Simulation summary

[DFT-PBEsol] NbTa2B2 (space group P4/mbm) (remark: doubtful: it includes the strain energy of another functional's geometry): energy of mixing from Nb3B2 and Ta3B2 in the P4/mbm structure = 3.116 meV/atom